Zn$_3$ScS$_4$ in Cmmm / r2SCAN / density: 4.499 g/cm^3 / average nearest-neighbor distance ⟨d$_{NN}$⟩: 2.557 Å / unit-cell parameter a: 7.349 Å / lattice constant b: 10.31 Å / lattice parameter c: 3.597 Å / average nearest-neighbor distance at the 6-coordinate Zn site: 2.564 Å
Pt$_3$Cu$_2$Ga in P2/m / HSEsol / electronic DOS in a window of about ±0.4 eV centered on the Fermi energy: 0.250 states/eV per atom
Zn$_2$SnTe$_4$ in I$\bar{4}$ / r2SCAN (remark: doubtful) / static dielectric constant κ: 12
CuGaTeSe in Cc / SCAN+rVV10 (remark: doubtful: it includes the strain energy of another functional's geometry) / E$_f$: -0.4 eV atom⁻¹